DFT results

With r2SCAN+rVV10, we obtain for a Cl<sub>O</sub> center (site 3 of 4) in Cu<sub>3</sub>Nb<sub>2</sub>O<sub>8</sub> [P-1] (with 6.25% chlorine) (remark: not the ground state) a total magnetic moment per cell of 5 Bohr magnetons and a largest atomic spin magnetic moment of 0.666 Bohr magnetons.
With HSE06, we obtain for Br substituting for Se (site 2 of 2) in Pb8S3Se4Te [P4/mmm] (1 in 8) (remark: doubtful) a total magnetic moment per cell of 0.000 Bohr magnetons and a largest atomic spin magnetic moment of 0.000 Bohr magnetons.
With PBEsol+SOC, we obtain for a Ru<sub>Bi</sub> center in SrBi<sub>2</sub>O<sub>6</sub> [P-31m] (substituted fraction x = 1/6) a total magnetic moment per cell of 2.986 Bohr magnetons, a largest atomic spin magnetic moment of 1.699 Bohr magnetons and a highest atom-resolved orbital moment m<sub>L</sub> in absolute value of 0.030 Bohr magnetons.
With MS-B86bl, we obtain for an As<sub>Te</sub> center in ordered Mg<sub>0.25</sub>Cd<sub>0.5</sub>Hg<sub>0.25</sub>Te [I-4] (substituted fraction x = 1/16) (remark: doubtful) a total magnetic moment per cell of 0.252 Bohr magnetons and a largest atomic spin magnetic moment of 0.051 Bohr magnetons.
Calculations on a Na<sub>Mo</sub> center in MgMoN<sub>2</sub> [P6<sub>3</sub>/mmc] (substituted fraction x = 1/8) with PBEsol yield a total magnetic moment per cell of 0.995 Bohr magnetons and a largest atomic spin magnetic moment of 0.153 Bohr magnetons.
With LDA, we obtain for a neutral Al vacancy (site 3 of 3) in ScAl2N3 [P-6m2] (48-atom cell) (remark: doubtful: the moment doesn't fit the electron count, so bands are partly filled on this k-mesh) a total magnetic moment per cell of 1.685 Bohr magnetons and a largest atomic spin magnetic moment of 0.219 Bohr magnetons.
With vdW-DF-cx, we obtain for an Y<sub>Te</sub> center in β-TeO<sub>3</sub> (substituted fraction x = 1/8) a total magnetic moment per cell of 3 Bohr magnetons and a largest atomic spin magnetic moment of 0.234 Bohr magnetons.
With r2SCAN, we obtain for a Mn<sub>Mg</sub> center (site 2 of 2) in beta-MgMoO<sub>4</sub> [C2/m] (substituted fraction x = 1/8) a total magnetic moment per cell of 5 Bohr magnetons and a largest atomic spin magnetic moment of 4.239 Bohr magnetons.
With vdW-DF-cx+U, we obtain for an Al<sub>Zn</sub> center in La<sub>2</sub>ZnCrO<sub>6</sub> [R-3] (substituted fraction x = 1/4) a total magnetic moment per cell of 9.002 Bohr magnetons and a largest atomic spin magnetic moment of 2.795 Bohr magnetons.
With BLYP, we obtain for a neutral Ba interstitial in BaIrPtO6 [P312] (27-atom cell) (remark: doubtful: the moment doesn't fit the electron count, so bands are partly filled on this k-mesh) a total magnetic moment per cell of 5.57 Bohr magnetons and a largest atomic spin magnetic moment of 0.845 Bohr magnetons.
With r2SCAN, we obtain for a Va<sub>Ge</sub><sup>×</sup> center (next to 3 Te) in Ge<sub>2</sub>Bi<sub>2</sub>STe<sub>4</sub> [R3m] (36-atom supercell) (remark: doubtful) a total magnetic moment per cell of 0.029 Bohr magnetons.
Calculations on a F<sub>O</sub> center (site 5 of 7) in β-BaV<sub>2</sub>P<sub>4</sub>O<sub>14</sub> (substituted fraction x = 1/28) with PBEsol yield a total magnetic moment per cell of 9 Bohr magnetons and a largest atomic spin magnetic moment of 1.831 Bohr magnetons.
With AM05, we obtain for an Y<sub>Ba</sub> center (8-fold site) in Ba<sub>2</sub>Sc<sub>2</sub>O<sub>5</sub> [P4/mmm] (substituted fraction x = 1/8) (remark: doubtful) a total magnetic moment per cell of 0.181 Bohr magnetons and a largest atomic spin magnetic moment of 0.008 Bohr magnetons.
With r2SCAN, we obtain for an As<sub>Sn</sub> center in SnC<sub>2</sub>O<sub>4</sub> [C2/c] (substituted fraction x = 1/6) a total magnetic moment per cell of 1 Bohr magnetons and a largest atomic spin magnetic moment of 0.056 Bohr magnetons.
Calculations on F_O (next to 1 Cr) in CrIn2TeO8 [Cmmm] (1 of 16 replaced) with r2SCAN+rVV10 yield a total magnetic moment per cell of 5 Bohr magnetons and a largest atomic spin magnetic moment of 2.469 Bohr magnetons.
With HSE06, we obtain for a Ni<sub>Si</sub> center in Si<sub>2</sub>CN<sub>4</sub> [Aea2] (with 25% nickel) (remark: doubtful: the run may have ended in a false, metastable or unconverged electronic or spin state) a total magnetic moment per cell of 2 Bohr magnetons.
Calculations on a Ru<sub>Ge</sub> center in GeS<sub>2</sub> [P4<sub>2</sub>/nmc] (substituted fraction x = 1/8) with LDA yield a total magnetic moment per cell of 0.000 Bohr magnetons and a largest atomic spin magnetic moment of 0.000 Bohr magnetons.
With r2SCAN+D3(BJ), we obtain for Ir substituting for Sr (10-fold site) in Sr3V2O8 [R-3m] (1 in 6) a total magnetic moment per cell of 3 Bohr magnetons.
Calculations on a Va<sub>Cd</sub><sup>×</sup> center in K<sub>4</sub>CdBr<sub>6</sub> [R-3c] (44-atom supercell) with PBEsol yield a total magnetic moment per cell of 2 Bohr magnetons and a largest atomic spin magnetic moment of 0.174 Bohr magnetons.
Calculations on a Va<sub>Si</sub><sup>×</sup> center in MgY<sub>2</sub>SiO<sub>6</sub> [R-3] (40-atom supercell) with TASK yield a total magnetic moment per cell of 4 Bohr magnetons and a largest atomic spin magnetic moment of 0.505 Bohr magnetons.
Calculations on a Cs<sub>Ba</sub> center (12-fold site) in Ba<sub>3</sub>SrNb<sub>2</sub>O<sub>9</sub> [P-3m1] (substituted fraction x = 1/9) with r2SCAN yield a total magnetic moment per cell of 1 Bohr magnetons and a largest atomic spin magnetic moment of 0.139 Bohr magnetons.
With LDA, we obtain for a Se<sub>Mo</sub><sup>×</sup> center in ordered W<sub>0.5</sub>Mo<sub>0.5</sub>Se<sub>2</sub> [R3m] (24-atom supercell) (remark: doubtful: the moment doesn't fit the electron count, so bands are partly filled on this k-mesh) a total magnetic moment per cell of 0.596 Bohr magnetons and a largest atomic spin magnetic moment of 0.175 Bohr magnetons.
Calculations on an Al dopant on a Ni site (Al_Ni) in BaNiO3 [P6_3mc] (1 of 6 replaced) with r2SCAN yield a total magnetic moment per cell of 1 Bohr magnetons and a largest atomic spin magnetic moment of 0.070 Bohr magnetons.
With r2SCAN, we obtain for an As<sub>Te</sub> center (site 3 of 5) in a sheet of In<sub>2</sub>Ga<sub>4</sub>Te<sub>5</sub>Se (substituted fraction x = 1/15) (remark: doubtful) a total magnetic moment per cell of 0.500 Bohr magnetons and a largest atomic spin magnetic moment of 0.064 Bohr magnetons.